Calculated properties

4H-SiC, (Cl_C–Sc_Si) defect complex, 4H polytype, charge -2, on the C site with 4 Si at 1.88 to 1.90 Å and the Si site with 4 C at 1.88 to 1.89 Å, atom: Sc with 3 C at 2.07 to 2.14 Å and 1 Cl at 2.31 Å, part of the defect / r2SCAN ΔSCF (remark: such values missed their lab check, which had only other elements; less sure, as charge may have moved towards the hole) / ΔE_B(Sc 2p) relative to Sc_Si (q = -1): 0.06 eV / final-state contribution to the Sc 2p core-level shift relative to Sc on the Si site in charge state -1: -0.39 eV